an O vacancy near the interface of SiO2 on Si0.75Ge0.25(001) strained to Si, 2.0 Å into the amorphous SiO2 from interface 1, total charge +1, reaction: among the atoms of Si-H-Si, a step that breaks Si-H and forms Si-Si and O-H
functional: DFT-r2SCAN
remark: one path at one site in one model; the products have a lower arrangement; not checked against measurements
reaction energy (final less initial state): 1.07 eV

As dangling bond with two Ga and one Al back bonds near the interface between Al$_{2}$O$_{3}$ and As-terminated GaAs(001), 1.0 Å into the GaAs from interface 2, the lower As-terminated (001) face of GaAs against Al2O3, total charge 0, reaction: As-H + H2O → As-OH + H2
functional: HISS
remark: one path at one site in one model; not checked against measurements
reaction energy (final less initial state): -0.18 eV

O vacancy near the interface of SiO$_{2}$ on polar 4H-SiC surfaces, 5.2 Å into the amorphous SiO2 from interface 1, the Si face, (0001), of 4H-SiC against SiO2, total charge 0, reaction: Si-Si + NH3 → Si-NH2 + H-Si
functional: r2SCAN+rVV10
remark: one path at one site in one model; an end point may not be fully relaxed; the path dips below its start; the reactants have a lower arrangement; not checked against measurements
reaction energy (final less initial state): -1.58 eV

Ge dangling bond back-bonded to two Ge and one O near the HfO$_{2}$/Ge(001) interface, 0.4 Å into the Ge from interface 2, the lower (001) face of Ge against HfO2, total charge 0, reaction: among the atoms of Ge-H + HF, a step that breaks Ge-H, O-Hf, Hf-O, O-H and Hf-F and forms Ge-F, Hf-O and H-H
functional: HISS
remark: one path at one site in one model; an end point may not be fully relaxed; may include a change elsewhere in the stack; the path dips below its start; not checked against measurements
reaction energy (final less initial state): 1.25 eV

a Si dangling bond (backed by three Si) near the interface of Al2O3 on Si(001), 0.9 Å into the Si from interface 1, the upper (001) face of Si against Al2O3, total charge 0, reaction: Si-H + NH3 → Si-NH2 + H2
functional: HISS
remark: one path at one site in one model; an end point may not be fully relaxed; the path dips below its start; not checked against measurements
reaction energy (final less initial state): -0.64 eV

O vacancy close to the o-Hf$_{0.5}$Zr$_{0.5}$O$_{2}$(100)/a-Al$_{2}$O$_{3}$ heterointerface, 0.8 Å into the orthorhombic Hf0.5Zr0.5O2 from interface 1, total charge +1, reaction: H in the O vacancy → the vacancy + H on a nearby anion
functional: DFT-HSE06
remark: one path at one site in one model; the products have a lower arrangement; not checked against measurements
reaction energy (final less initial state): 3.16 eV

Ga dangling bond back-bonded to three N atoms near the interface of SiO$_{2}$ on the polar faces of GaN, 0.7 Å into the GaN from interface 1, the Ga face, (0001), of GaN against SiO2, total charge 0, reaction: Ga• + HCl → Ga-Cl + H
functional: HISS
remark: one path at one site in one model; the released atom ends up bonded, not free; an end point may not be fully relaxed; the path dips below its start; not checked against measurements
reaction energy (final less initial state): 0.52 eV

a Si dangling bond (backed by two Si and one Ge) near the interface of HfO2/SiO2 on Si0.75Ge0.25(001) strained to Si, 0.4 Å into the Si0.75Ge0.25 from interface 1, the upper (001) face of Si0.75Ge0.25 against SiO2, total charge 0, reaction: Si-H + H′2 → Si-H′ + HH′
functional: HISS
remark: one path at one site in one model; the same calculation in HSE06 missed its lab check
reaction energy (final less initial state): 0.36 eV

near-interface Al-O bond (regular, non-defective) in the Al$_{2}$O$_{3}$/Ge(001) stack, 0.9 Å into the amorphous Al2O3 from interface 1, the upper (001) face of Ge against Al2O3, total charge 0, reaction: Al-O + HF → Al-F + H-O
functional: r2SCAN+rVV10
remark: one path at one site in one model; the end is hardly a minimum; not checked against measurements
reaction energy (final less initial state): 0.97 eV

an O dangling bond (backed by three Hf) near the interface of amorphous HfO2 on monolayer WS2, 1.8 Å into the amorphous HfO2 from interface 1, total charge 0, reaction: O-H + H′2 → O-H′ + HH′
functional: HISS
remark: one path at one site in one model; an end point may not be fully relaxed; the path dips below its start; not checked against measurements
reaction energy (final less initial state): 0.00 eV

an As dangling bond (backed by one As, one Ga and one In) near the interface of Al2O3 on As-terminated In0.5Ga0.5As(001), 1.4 Å into the In0.5Ga0.5As from interface 2, the lower As-terminated (001) face of In0.5Ga0.5As against Al2O3, total charge 0, reaction: As-H + H2O → As-OH + H2
functional: HISS
remark: one path at one site in one model; an end point may not be fully relaxed; may include a change elsewhere in the stack; the path dips below its start; not checked against measurements
reaction energy (final less initial state): 1.44 eV

a Ga dangling bond (backed by three N) near the interface of SiO2 on the polar faces of Al0.25Ga0.75N, 0.6 Å into the Al0.25Ga0.75N from interface 1, the metal face, (0001), of Al0.25Ga0.75N against SiO2, total charge 0, reaction: among the atoms of Ga-H + HF, a step that breaks Ga-H and O-H and forms Al-F, Ga-O, Ga-O and H-H
functional: r2SCAN+rVV10
remark: one path at one site in one model; may include a change elsewhere in the stack; not checked against measurements
reaction energy (final less initial state): 0.48 eV

oxygen vacancy near the HfO$_{2}$/Si(001) interface, 2.7 Å into the amorphous HfO2 from interface 1, the upper (001) face of Si against HfO2, total charge 0, reaction: the O vacancy + H2 → 2 H on its cations
functional: HISS
remark: one path at one site in one model; the start was held apart, and is no minimum; the H2 is bound to the site; not checked against measurements
reaction energy (final less initial state): -2.21 eV

Ge dangling bond backed by two Si and one Ge near the interface of SiO$_{2}$ on relaxed Si$_{0.5}$Ge$_{0.5}$(001), 0.9 Å into the Si0.5Ge0.5 from interface 1, total charge 0, reaction: Ge-H + H′2 → Ge-H′ + HH′
functional: HISS
remark: one path at one site in one model; the same calculation in HSE06 missed its lab check
reaction energy (final less initial state): 0.00 eV